Crystal; Symmetry; System; Functional; Remark; Result
amorphous gallium zinc oxide with an atomic Ga:Zn ratio of 2:1; -; "O atom (neighbours Ga at 1.87 Å (which has 4 O), Ga at 1.94 Å (4 O), Zn at 2.06 Å (3 O), Zn at 2.07 Å (5 O); 3.0 Å from the defect) at an O vacancy (charge 0; the missing O was bonded to 2 Ga and 1 Zn; nearest metals Zn at 1.3 Å, Ga at 1.6 Å, Ga at 2.8 Å, Ga at 3.2 Å and Ga at 3.5 Å)"; LAK on r²SCAN geometries; "such values missed their lab check; a learned potential made the glass; includes a lasting rearrangement of the glass"; "quadrupole coupling C_Q of ¹⁷O -2.79 MHz; field-gradient asymmetry η 0.38"
β-Si3N4; P63/m; P on N's site, 6h N site, charge -2, P relaxed off the site; DFT-PBEsol; its small supercell probably lowers the symmetry; "distance from P to Si (the 2 nearest Si among the neighbors of P and of its starting site) 2.13 Å; stretching force constant between P and Si (the 2 nearest Si among the neighbors of P and of its starting site) 14.2 eV/Å²; distance from P to Si (the 3rd nearest Si among the neighbors of P and of its starting site) 2.17 Å; stretching force constant between P and Si (the 3rd nearest Si among the neighbors of P and of its starting site) 11.1 eV/Å²"
α-quartz SiO2; -; substitutional Mg on the Si site next to an interstitial Cu atom, charge +2, spin 3/2, about C1 symmetry, nucleus: O with 2 Si at 1.60 to 1.63 Å, 5.28 Å from the atom with the most spin; DD-PBE0 on HSE06 geometries; -; "isotropic ¹⁷O hyperfine coupling a -4.31 MHz; axial ¹⁷O hyperfine coupling b (A∥ = a + 2b) -3.58 MHz; quadrupole coupling eQVzz/h of ¹⁷O -4.94 MHz; net spin on the atom (in its Voronoi cell) 0.053 electrons"
w-AlN; -; substitutional Ga on the Al site next to substitutional Hf on the Al site, charge 0, spin 1/2, about C1 symmetry, nucleus: Al with 4 N at 1.90 to 1.92 Å, 2.98 Å from the atom with the most spin; PBEsol on HSE06 geometries; the isotropic part lacks core polarization; "isotropic ²⁷Al hyperfine coupling a 20.2 MHz; axial ²⁷Al hyperfine coupling b (A∥ = a + 2b) 6.91 MHz"
rutile GeO2; P42/mnm; Sc on Ge's site, charge 0, spin 1/2, about Cs symmetry, nucleus: Ge with 6 O at 1.83 to 1.97 Å, 1.97 Å from the atom with the most spin; PBEsol on HSE06 geometries; -; "quadrupole coupling eQVzz/h of ⁷³Ge 12.3 MHz; net spin on the atom (in its Voronoi cell) -0.005 electrons"
single interstitial Rh atom in a-Nb2O5; -; charge -1, mean over cells' lowest sites; DFT-r2SCAN; a learned potential made the glass; "Bader charge of Rh 0.22 e; net spin moment 0.0 μB"
H2/Mo(321) with 2.4 acac nm⁻² preadsorbed; -; 1.67 nm² cell, acac: acetylacetonate; rev-vdW-DF2; it may split as it lands; "shortest bond from adsorbate H to surface Mo 1.91 Å; H-H bond length within the adsorbate 0.87 Å"
aqueous cleavage of the Si-N bond of Si(OPO(OH)2)(OH)2-NHSiH3 (a cluster model of nitride in phosphoric acid) by two HF; -; 3 further explicit waters, etchant at 1 mol/L, its parts already together, associative path; ωB97M-V/C-PCM//B3LYP-D4; this method missed its lab check; "Gibbs energy of the reactant complex relative to the separated reactants (25 °C) 0.7 kJ/mol; Gibbs energy of the first transition state relative to the separated reactants (Si-F forms, 25 °C) 33.3 kJ/mol; Gibbs energy of the first intermediate relative to the separated reactants (adduct, 25 °C) 4.7 kJ/mol; Gibbs energy of the second transition state relative to the separated reactants (H transfer, 25 °C) 11.2 kJ/mol; Gibbs energy of the second intermediate relative to the separated reactants (adduct, 25 °C) -39.5 kJ/mol; Gibbs energy of the third transition state relative to the separated reactants (Si-N breaks, 25 °C) -12.8 kJ/mol"
monoclinic ZrO2; P21/c; substitutional Mg on the Zr site next to substitutional N on the O site, charge +2, spin 1/2, on the O site with 3 Zr at a mean 2.09 Å, about C1 symmetry, nucleus: Zr with 7 O at 2.04 to 2.47 Å, 3.54 Å from the atom with the most spin; PBEsol on HSE06 geometries; "the isotropic part is numerically unsure by about 3 MHz; the isotropic part lacks core polarization"; isotropic ⁹¹Zr hyperfine coupling a -4.88 MHz
clean Ru(10-10) surface; -; recoil ejection of Ru from the surface, kick along the outward normal to the Ru atom, which has 10 Ru-Ru bonds to the surface and lies 0.68 Å below the highest atom, 0.92 nm² cell at 0 K; RPBE on r²SCAN geometries; the same calculation in r2SCAN missed its lab check on differences between elements' cohesive energies; frozen-atom removal energy (to take neutral Ru far away with every atom frozen) 7.50 eV
tetragonal ZrAl3; I4/mmm; D023 structure, in tension along [100], other stresses relaxed; DFT-r2SCAN; past the first instability in r2SCAN; "transverse strain (along [010], at 12.5% tensile strain) -2.8 %; transverse strain (along [010], at 15% tensile strain) -3.3 %; transverse strain (along [010], at 17.5% tensile strain) -3.8 %; transverse strain (along [010], at 20% tensile strain) -4.6 %; transverse strain (along [010], at 21.2% tensile strain) -5.4 %"
zinc-blende GaP; -; substitutional Y on the Ga site next to a vacancy on the Ga sublattice, in the lowest form on its migration path; DFT-r2SCAN; not checked against measurements; "lowest principal value of the elastic dipole (positive if it expands the crystal) (charge -3, Fermi level at the valence band top) -5.2 eV; middle principal value of the elastic dipole (positive if it expands the crystal) (charge -3, Fermi level at the valence band top) 4.3 eV; highest principal value of the elastic dipole (positive if it expands the crystal) (charge -3, Fermi level at the valence band top) 6.2 eV"
trigonal V2N; P-31m; substitutional Zn on the vanadium site; DFT-r2SCAN; not checked against measurements; solution energy (against bulk Zn and bulk V) 2.66 eV
4H-SiC; P63mc; substitutional S on the C site next to an interstitial O atom, 4H polytype, charge 0, on the C site with 4 Si at 1.89 Å, atom: O with 3 Si at 1.74 to 1.77 Å, part of the defect; HSE06 ΔSCF on r²SCAN geometries; such values missed their lab check; core-level O 1s binding-energy shift (relative to O on C's site at charge +2) -4.19 eV
PtAl2; Fm-3m; Ar migration by the interstitial mechanism, at rest Ar takes a site of Pt and pushes that atom out, under 1 bar of Ar, as if the solution stayed dilute and no compound formed; RPBE + harmonic transition-state theory on rescaled r²SCAN geometries and vibrations; "not checked against measurements; the lowest interstitial has a host atom off its site, which may take a high barrier to reach; in the undisturbed crystal it would dissolve less, bind to vacancies much more strongly and perhaps move faster; the saddle has a very soft mode, so its vibrations are rough; one saddle of the network is mostly a move of host atoms, with an assumed prefactor; reaching this path from the most stable site may cost more"; "log10 of the permeability in atoms/(m s) (100 °C) -70.6; log10 of the permeability in atoms/(m s) (400 °C) -31.9; log10 of the permeability in atoms/(m s) (800 °C) -13.9"
amorphous indium gallium oxide with an atomic In:Ga ratio of 1:5; -; "O atom (neighbours Ga at 1.84 Å (which has 4 O), Ga at 1.98 Å (3 O), In at 2.22 Å (6 O); 3.14 Å from the defect) at an O vacancy (charge 0; the missing O was bonded to 1 In and 2 Ga; nearest metals In at 1.8 Å, Ga at 1.8 Å, Ga at 3.0 Å, Ga at 3.1 Å and Ga at 3.5 Å)"; LAK on r²SCAN geometries; "such values missed their lab check; a learned potential made the glass"; "quadrupole coupling C_Q of ¹⁷O -4.76 MHz; field-gradient asymmetry η 0.78"
rock salt Al0.75Sc0.25N with Ca on 2.08% of the cation sites and O on 2.08% of the anion sites; -; stress-free, one quasi-random Al35Sc12CaN47O cell; DFT-r2SCAN; not checked against measurements; lattice constant a 4.194 Å
HfSiO4; I41/amd; B on Si's site next to interstitial H, charge +1, spin 1/2, about C1 symmetry, nucleus: O with 1 B at 1.55 Å and 2 Hf at 2.33 to 2.46 Å, with the most spin; DFT-HSE06; -; "principal ¹⁷O hyperfine value (smallest in size) 71.2 MHz; principal ¹⁷O hyperfine value (middle in size) 72.1 MHz; principal ¹⁷O hyperfine value (largest in size) -310 MHz; core-polarization part of the isotropic ¹⁷O hyperfine coupling 108 MHz"
clean TiN(100) surface; -; "surface Ti atom (bonded to 5 N, and to F of the adsorbate; 0.1 Å below the adsorbate-free surface's top heavy atom) beside intact adsorbed CH3F, coverage 0.86 per nm²"; r²SCAN ΔSCF on r²SCAN+rVV10 geometries; its lab check passed, but had no case like this; "core-level Ti 2p3/2 binding-energy shift (relative to the substrate's own line) 0.14 eV; initial-state part of the Ti 2p3/2 shift (relative to the substrate's own line) 0.23 eV; final-state (screening) part of the Ti 2p3/2 shift (relative to the substrate's own line) -0.09 eV"
gas-phase dissociation TeMePh⁻ (in loosely held pieces) → TePh + CH3⁻; -; -; ωB97M-V//ωB97X-D3(BJ); "not checked against measurements; the ion is at best metastable"; dissociation energy at 0 K 2.06 eV
amorphous InGaZnO4 of low density (5.53 g/cm³); -; "O atom (of a hydroxyl; neighbours In at 2.06 Å (which has 5 O), In at 2.10 Å (6 O); H at 0.988 Å; 0.99 Å from the defect) at interstitial H (charge +1; as a hydroxyl; nearest metals In at 2.6 Å, In at 2.6 Å, Ga at 2.8 Å, Zn at 3.1 Å and In at 3.1 Å)"; r²SCAN with a full core hole; "such values missed their lab check; a learned potential made the glass; includes a lasting rearrangement of the glass"; "shift of the onset of the O K-edge absorption (relative to the same atom without the defect) 1.30 eV; shift of the centroid of the O K-edge absorption (relative to the same atom without the defect) 1.13 eV"
Aurivillius-phase SrBi2Ta2O9; Cmc21; substitutional In on the Bi site; r²SCAN with HSE06 band edges; "a lower state may be missing; such peaks were too low in GaN"; emission peak if radiative (hole capture at charge -2) 1.93 eV
InP (F-43m) with Al on 1.56% of the In sites (3.1×10²⁰ cm⁻³); -; periodic array of neutral dopants, at the undoped r2SCAN+rVV10 lattice, no spin-orbit coupling; LAK on r²SCAN geometries; not checked against measurements; number of free carriers per dopant in the host's bands 0.00
tetragonal Ti2N; P42/mnm; V_Ti–Br complex, Br next to 4 N and 5 Ti; r²SCAN+rVV10 on rescaled r²SCAN geometries; not checked against measurements; "binding energy of interstitial Br to the vacancy (positive if they attract, without zero-point energy) 3.57 eV; binding energy of interstitial Br to the vacancy (positive if they attract, with zero-point energy from r2SCAN) 3.58 eV"
sapphire (Al2O3); -; substitutional Si on the Al site next to substitutional Zr on the Al site, charge -1, spin 1/2, about C1 symmetry, nucleus: Al with 6 O at 1.73 to 2.03 Å, 2.89 Å from the atom with the most spin; DFT-HSE06; "this charge is never the stable one; the isotropic part lacks core polarization"; "principal ²⁷Al hyperfine value (smallest in size) 26.3 MHz; principal ²⁷Al hyperfine value (middle in size) 27.2 MHz; principal ²⁷Al hyperfine value (largest in size) 29.1 MHz"
elementary step SiHF3* → SiF3* + H* on the Si-terminated ZrSi2(021) surface, axes c < a < b; -; -; r²SCAN+rVV10//rev-vdW-DF2; the same calculation in rev-vdW-DF2 missed its lab check; "activation barrier from the adsorbed reactant 0.23 eV; energy of the transition state relative to the gas-phase reactant -0.01 eV"
amorphous indium zinc oxide with an atomic In:Zn ratio of 5:1; -; "O atom (bonded to 4 In; to 3 In without the defect; 2.66 Å from the defect) at interstitial H (charge -1; as a hydroxyl; nearest metals In at 2.5 Å, In at 2.6 Å, In at 2.6 Å, In at 2.8 Å and In at 2.9 Å)"; DFT-r2SCAN; "not checked against measurements; a learned potential made the glass; it may ionize in a larger cell; metals trap two of the electrons, and in HSE06 such forms are almost never as stable as charge +1; without the cell's charged background, about 0.2 eV higher per unit of positive charge; with the core hole its sign may differ"; "initial-state O 1s binding-energy shift (relative to its element's mean in the defect-free film) -0.40 eV; initial-state O 1s binding-energy shift (relative to the same atom without the defect) -0.02 eV"
Sb interstitial in amorphous SiBCN with an H content of 8%; -; charge +3, mean over cells' lowest sites; DFT-r2SCAN; "this method missed its lab check; the glass is a bond-switching model; the guest binds to a flaw of the glass in some cells"; distance from Sb to its nearest atom 2.12 Å
a-InGaZnO (In:Ga:Zn = 1:4:1); -; "O atom (neighbours Ga at 1.91 Å (which has 5 O), In at 2.06 Å (5 O), In at 2.15 Å (5 O); 3.54 Å from the defect) at an O vacancy (charge 0; the missing O was bonded to 1 In, 2 Ga and 1 Zn; nearest metals Ga at 1.5 Å, Zn at 1.8 Å, In at 2.3 Å, Ga at 2.8 Å and Zn at 3.1 Å)"; HSE06 ΔSCF on r²SCAN geometries; "not checked against measurements; a learned potential made the glass"; core-level O 1s binding-energy shift (relative to its element's mean in the defect-free film) -1.23 eV
hexagonal TaSi2; P6222; freestanding nanowire (growth direction [0001], diameter 0.47 nm), 8 atoms per repeat, as Ta3Si5; DFT-r2SCAN; not checked against measurements; "excess energy over the bulk crystal (0 K, surplus atoms referred to Ta metal) 1.760 eV/atom; excess energy per nominal surface area (0 K, surplus atoms referred to Ta metal) 2.31 J/m²"
Sc,P-codoped polar orthorhombic HfO2 (Pca2₁) with 6.25% Sc and 6.25% P on the cation sites; -; stress-free, one quasi-random Hf28Sc2P2O64 cell, single domain, axis 1 the long one and 3 along the polarization as counted from fluorite; DFT-PBEsol; not checked against measurements; "elastic constant C11 283 GPa; elastic constant C22 333 GPa; elastic constant C33 352 GPa; elastic constant C23 124 GPa; elastic constant C13 98 GPa; elastic constant C12 111 GPa"
freestanding HfO2 membrane with (101) faces and 8 cation layers, derived from the tetragonal P42/nmc polymorph; -; indexed on a 3.6 × 3.6 × 5.2 Å cell, with 4 H2O taken up on each face per 45 Å² cell; one-shot HSE06 on r²SCAN+rVV10 orbitals and geometries; "the same calculation in r2SCAN+rVV10 missed its lab check; it may have no barrier to the lower form; only metastable"; "surface energy (mean of both faces, relative to the crystal and free H2O at 0 K) -0.17 J/m²; energy change from the bare film (per H2O taken up, negative if favorable) -0.960 eV"